DFT results

[DFT (PBEsol)] Zr3TiNi4In2Sb2 (space group C2): energy of mixing from Ti2Ni2InSb and Zr2Ni2InSb in the I-42d structure = 10.95 meV/atom
[DFT (PBEsol)] ZrTi₃Ni₄In₂Sb₂ (space group C2): energy of mixing from Ti2Ni2InSb and Zr2Ni2InSb in the I-42d structure = 12.45 meV/atom